DFT results

Q: What does DFT (PBEsol) give for ordered SrZr0.5Ti0.5O3 (space group C2/m) (remark: without LO-TO splitting)?
A: The highest optical phonon frequency at Γ is 805 cm⁻¹.

Q: What does DFT (PBEsol) give for SnAg2MgS4 (space group P-42m) (-2% biaxial strain in the (001) plane) (remark: without LO-TO splitting)?
A: The highest optical phonon frequency at Γ is 357 cm⁻¹.

Task: estimate the hybrid DFT (HSE06) result for Zr3SnO (space group Pm-3m) (remark: without LO-TO splitting).
Answer: highest optical phonon frequency at Γ 463 cm⁻¹

Task: estimate the HISS result for SiGe4C (space group I-4m2) (at 3 GPa) (remark: without LO-TO splitting).
Answer: highest optical phonon frequency at Γ 611 cm⁻¹

Task: estimate the DFT-LDA result for 2H-WTe2 (space group P63/mmc) (+0.8% biaxial strain in the (0001) plane) (remark: without LO-TO splitting).
Answer: highest optical phonon frequency at Γ 245 cm⁻¹

Task: estimate the DFT (PBEsol) result for LiSi2As3 (space group Imm2) (on the lattice of LiSi2P3) (remark: without LO-TO splitting).
Answer: highest optical phonon frequency at Γ 517 cm⁻¹

Q: What does MACE-MPA-0 (machine-learned potential) give for ZnAuLaCa (space group F-43m) (remark: without LO-TO splitting)?
A: The highest optical phonon frequency at Γ is 142 cm⁻¹.

Q: What does DFT (PBEsol) give for ordered Cd0.8Hg0.2Te (space group I-4) (remark: without LO-TO splitting)?
A: The highest optical phonon frequency at Γ is 153 cm⁻¹.

Task: estimate the DFT (PBEsol) result for Al3RhTi2 (space group P3m1) (remark: without LO-TO splitting).
Answer: highest optical phonon frequency at Γ 345 cm⁻¹

Task: estimate the DFT (PBEsol) result for In5P2AsSb2 (space group R3m) (remark: without LO-TO splitting).
Answer: highest optical phonon frequency at Γ 306 cm⁻¹

Task: estimate the PET-OMAD-S (machine-learned potential) result for ordered Hf1.5Ti0.5Rh (space group P4mm) (-1.5% biaxial strain in the (001) plane) (remark: without LO-TO splitting).
Answer: highest optical phonon frequency at Γ 256 cm⁻¹

Task: estimate the DFT (r2SCAN) result for MgPb2SSe2 (space group Imm2) (remark: without LO-TO splitting).
Answer: highest optical phonon frequency at Γ 217 cm⁻¹